cubic ordered Cu₃Ta₀.₅Nb₀.₅S₄ in F-43m, No. 216, gap: HSE06, wavelength: 589, thickness: 500 by an independent-particle absorption spectrum (r2SCAN, shifted to HSE06's gap) => Abbe number 9.8
cubic KAsF₆ in F-43m, No. 216 by PBE0 => computed E_gap 9.24 eV